r²SCAN+rVV10 predicts that the etch step CCl4(g) → CCl3 (on 1 Ir) + Cl (on 1 Ir), where the CCl3 is held only through its Cl, with no bond from its C to the surface (CCl4 breaking its C-Cl bond) on IrO2 (110) surface, no adsorbates (simulation cell with a 1.20 nm² cross-section parallel to the surface) has a Cl-C distance at the transition state (a bond that the reaction breaks) of 2.40 Å and a lower bound on the transition state's imaginary frequency of 128 cm-1.